According to HSE06 on r2SCAN geometries, a Ga atom (neighbours O at 1.83, 1.84 and 1.92 Å; H at 1.60 Å; nearest metal Ga at 3.06 Å; 1.6 Å from the defect) at an O vacancy holding two H (charge +2; as one H on metal and a hydroxyl; the missing O was bonded to 3 Ga; nearest metals Ga at 1.9 Å, Ga at 2.3 Å, Ga at 2.5 Å, Ga at 2.7 Å and Ga at 2.9 Å) in amorphous Ga2O3 (a-Ga2O3) (remark: such values missed their lab check; a learned potential made the glass; the sign means little, as η is near 1) has a ⁷¹Ga QCC (C_Q) of 23.0 MHz and a η (EFG) of 0.96.

At the HSE06 (partly with r2SCAN force constants) + T-matrix and Boltzmann transport level, Ni on Ga's site in zinc-blende GaAs (F-43m) (neutral, 3 unpaired electrons, 1e20 defects/cm³, 300 K, relaxation-time approximation) (remark: the same calculation in r2SCAN missed its lab check; leaves out scattering by the defect's spin or reorientation; from a small supercell, whose images affect the defect strongly) shows a cut-off frequency below which phonon modes account for 50% of the lattice heat conduction of 1.9 THz and a phonon mean free path at 50% cumulative thermal conductivity of 120 nm.

According to r²SCAN, orthorhombic Ni2Si(001) surface (Pnma) (Co2Si-type structure (b < a < c), 21.0 Å slab relaxed in a 1×1 cell, cleaved between atomic planes 0.63 Å apart, Ni-terminated on both sides) has a work function φ of 4.71 eV. Experiment gives Ni2Si (Pnma) a work function of 4.94 eV.

According to r²SCAN, P21/c ZrO2 with 3.12% of the cations replaced by Sc and 3.12% by V (zero stress, one Zr30ScVO64 special quasirandom structure (SQS)) (remark: not checked against measurements) has an E − E_Pca2_1 of -45.6 meV per formula unit.